Simulation summary

Q: What does SevenNet-l3i5 (machine-learned potential) give for In6N3PAs2 [P31m, #157]?
A: The formation energy from the elements is 0.1 eV/atom.

Task: estimate the HSE06 result for SnPo [F-43m] (remark: doubtful: it includes the strain energy of another functional's geometry).
Answer: formation energy from the elements 0.1 eV/atom

Q: What does PET-MAD-S 1.6+D3(BJ) (machine-learned potential) give for Cs2KInF4 [Cm, #8]?
A: The formation energy from the elements is -2.7 eV/atom.

Q: What does r²SCAN give for SrInAlTe4 [P4/nbm, #125]?
A: The formation energy from the elements is -1.0 eV/atom.